DFT results

HSE06 run on zinc-blende Ge0.5Si0.5 (space group F-43m, cubic), Pb_Ge finished: shortest Pb–Si bond length, q = 0 = 2.54 Å, lead displacement from the lattice site in the 0 charge state = 0.03 Å
r2SCAN run on Si-I, Pb_Si finished: shortest Pb–Si bond length, q = 0 = 2.54 Å, lead displacement from the lattice site in the 0 charge state = 0.04 Å